DFT results

We ran DFT (PBEsol) on Zr2N (P42/mnm) and found that its phonon-limited resistivity at 300 K along the best direction is 14.17 μΩ cm, its ratio of the highest to the lowest resistivity by direction is 2.26, its phonon-limited resistivity at 77 K by Ziman's formula is 2.27 μΩ cm, its rise of the phonon-limited resistivity with temperature at 300 K is 0.42 % per K, its Drude lifetime of the electrons at 300 K is 13.3 fs and its plasma energy in PBEsol is 4.04 eV.